Relaxed structures from a DFT study of the aqueous oxidation of the Si-Si bond of SiH(OH)-SiH2 in the ring SiH(OH)(SiH2)3 (a cluster model of amorphous silicon) by HO2⁻; 3 further explicit waters, multistep oxidation

They can include metastable forms and fragments. Learned potentials proposed many of the starting structures.

An intermediate (15 H, 6 O and 4 Si atoms, charge -1, singlet), relaxed in B3LYP-D4 in a continuum of water:
25
pbc="F F F"
O 1.335 0.726 -0.062
Si 1.758 -0.518 0.946
Si 0.501 -0.406 2.926
Si -1.746 0.035 2.379
Si -1.766 1.632 0.629
O 1.563 -2.02 0.185
O 0.15 -2.374 0.175
O -0.629 -1.929 -2.309
O 1.85 1.131 -2.736
O -0.921 0.753 -2.656
H 0.378 1.025 -0.05
H 3.236 -0.486 1.036
H 1.086 0.719 3.715
H 0.739 -1.653 3.709
H -2.293 -1.282 1.926
H -2.458 0.318 3.669
H -1.597 2.879 1.482
H -3.265 1.718 0.399
H -0.11 -2.199 -0.782
H 0.028 -2.209 -2.964
H -0.751 -0.954 -2.463
H 2.176 2.034 -2.867
H 1.817 1.01 -1.759
H 0.026 0.988 -2.794
H -1.109 1.063 -1.736
